DFT results

HSE06 predicts that a vacancy of Si next to interstitial H in 4H-SiC (space group P63mc) (4H polytype, charge -1, spin 1, on the hexagonal site of Si, about C3v symmetry) (remark: such values missed their lab check; not corrected for spin contamination) has a ZFS parameter D (spin-spin only) of 1954 MHz and an unsigned ZFS E value (electron spin dipolar term only) of 0.00 MHz. PBE0-D3(BJ)//ωB97X-D3(BJ) predicts that the gas-phase dissociative ionization e⁻ + AlMe2(OEt) → AlMe2 + OEt⁺ (rearranged) + 2 e⁻ (remark: not checked against measurements) has a reaction threshold energy from thermochemistry at 0 K of 11.09 eV. r2SCAN predicts that interstitial N at the Σ5 (310)[001] symmetric tilt grain boundary in L12 Al3Sc (one solute atom per 1.06 nm²) (remark: not checked against measurements) has a free-surface minus interface segregation energy per solute atom (Rice-Wang, negative = embrittling), with the most stable site on either fracture surface of -0.06 eV, a ΔW_sep per unit area with the solute on its preferred fracture surface, at the most stable site of -0.01 J m⁻² and a ΔE_seg,surf vs interstitial site in bulk Al₃Sc, most stable site on either fracture surface, negative if bound of -1.24 eV. r2SCAN + SOC + Boltzmann transport with a constant mean free path predicts that orthorhombic YNiAl₄ (space group Cmcm) (r²SCAN geometry, a < c < b setting) (remark: the same calculation in r2SCAN missed its lab check; so anisotropic that a polycrystal's value can lie far from the mean) has a Hall carrier concentration n_H at 295 K (from the magnitude of the mean R_H) of 2.76 ×10²² cm⁻³ and a ratio of Hall mobility to mean free path (in nm) at 295 K of 1.35 cm² V⁻¹ s⁻¹. LAK on r2SCAN geometries gives a Ga atom (bonded to 4 O; to 5 O without the defect; 2.31 Å from the defect) at an O vacancy holding one H (charge +1; as H on metal; the missing O was bonded to 2 Ga and 1 Zn; nearest metals Ga at 1.8 Å, Zn at 2.3 Å, Ga at 2.3 Å, Zn at 3.1 Å and Ga at 3.1 Å) in amorphous phase of In-Ga-Zn-O with 1:3:6 cation stoichiometry (remark: such values missed their lab check; a learned potential made the glass) a ⁷¹Ga QCC (C_Q) of 23.2 MHz. r2SCAN predicts that the titanium-hydrogen pair (Ti_Si–Hᵢ) in beta-trisilicon tetranitride (space group P6₃/m) (charge +1, atom: Si with 4 N at 1.71 to 1.79 Å, 2.2 Å from the defect) has a QTAIM atomic charge of Si in the ground state of 3.08 e and a defect-induced change in the Bader charge on silicon of 0.00 e. r2SCAN+rVV10//rev-vdW-DF2 predicts that MoBr* + H* → Mo* + HBr* on an Si-terminated Mo₅Si₃(110) slab (remark: this method puts whole depositions too far uphill) has a reaction energy for separately adsorbed reactants and products of 2.75 eV. r2SCAN + transition-state theory predicts that H interstitial in amorphous In-Ga-Zn-O (In:Ga:Zn = 1:4:1) (174-atom supercell, sample 7) (remark: a learned potential made the glass; the activation energy is too high, to judge by measurements) has an Arrhenius E_a of defect diffusivity D, charge +1, 100–400 °C of 1.21 eV and a log10 D_0 (cm²/s), q = +1, 100–400 °C of -2.0. HSE06 on r2SCAN geometries predicts that Cu on Cd's site at the coherent twin boundary on (111) in cubic CdTe (cadmium(II) telluride) (space group F4̄3m) (ortho-twin, in the -1 charge state) (remark: not checked against measurements) has a dopant segregation energy at the site closest to the fault plane, taken from the side of the polar fault with the lower dopant energy, negative values meaning segregation is favored of 0.018 eV and a minimum segregation energy over sites near the planar fault, for the side of the polar fault on which the defect has the lower energy, negative if bound to the fault of 0.000 eV. r2SCAN+rVV10 gives P21/c monoclinic Hf₀.₅Zr₀.₅O₂ with cation-site La (3.12%) and anion-site F (1.56%) (σ = 0, single SQS configuration, Zr₁₆Hf₁₅LaO₆₃F) (remark: not checked against measurements) a short lattice constant of the pseudocubic cell of 5.134 Å, an intermediate pseudocubic lattice constant of 5.225 Å and a largest of the three pseudocubic cell lengths of 5.288 Å. LAK with a full core hole on r2SCAN geometries gives an O atom (of a hydroxyl; neighbours Zn at 1.99 Å (which has 4 O), In at 2.13 Å (5 O), Zn at 2.41 Å (5 O); H at 1.000 Å; 1.0 Å from the defect) at interstitial H (charge +1; as a hydroxyl; nearest metals Zn at 2.4 Å, Zn at 2.4 Å, In at 2.6 Å, Zn at 2.8 Å and Zn at 2.9 Å) in amorphous phase of In-Ga-Zn-O with 3:1:1 cation stoichiometry (remark: such values missed their lab check; a learned potential made the glass) an O K-edge absorption onset shift relative to the same atom without the defect of 1.80 eV and an O K-edge absorption centroid shift relative to the same atom without the defect of 1.11 eV. r2SCAN with HSE06 band edges + a hydrogenic model with r2SCAN's band mass predicts that a zirconium-for-gallium substitution in monoclinic gallium sesquioxide (Wyckoff position 4i, 6-fold coordinated by O at 2.00 Å on average, chemical potentials chosen to minimize the formation energy, μ_Zr = -4.51 eV and μ_Ga = -0.17 eV referenced to the elements) (remark: not checked against measurements) has a formation energy in the 0 charge state with the Fermi level at the valence band maximum of 1.61 eV. r2SCAN molecular dynamics predicts that a recoiling C atom in C (space group Fd-3m) (bonded to 4 C, 184-atom cell at 0 K, kicked along [-1 -0.52 -0.09], 43° from pointing at a bonded neighbour, on a line that passes 0.8 Å from the C atom 2.4 Å ahead, one trajectory after a recoil of 39.1 eV) has a potential energy increase ΔU with respect to the ideal lattice after 271.33 fs of 17.65 eV. r2SCAN-D4//ωB97X-D3(BJ) gives I⁻ formation from gaseous SnHI₃ by electron-induced ion-pair dissociation, leaving SnHI₂⁺ (remark: not checked against measurements) a reaction threshold energy from thermochemistry at 0 K of 7.06 eV. ωB97X-D3(BJ) predicts that the transition state for the abstraction channel leading to SiH₂N(CH₃)₂ + CH₄ in the gas-phase reaction of SiH₃N(CH₃)₂ with CH₃ (on the S = 1/2 spin surface) has a magnitude of the imaginary vibrational frequency of 1042 1/cm, a Hirshfeld group charge Q of the atoms originating from the first reactant of 0.04 e and a summed atomic spin populations Σρ_spin of the reactant 1 fragment of 0.35. ωB97M-V//r2SCAN+rVV10 predicts that atomic Cl adsorbed on fluorinated monoclinic HfO2(-111), with 18.3 F per nm² (coverage 0.76 per nm²) (remark: not checked against measurements; the surface is metastable, as it has a lower form; a bond of the surface opens) has an E_ads (negative for stable adsorption) of -0.26 eV and an adsorption energy E_ads, with ½ E(Cl₂) as the adsorbate reference of 1.00 eV.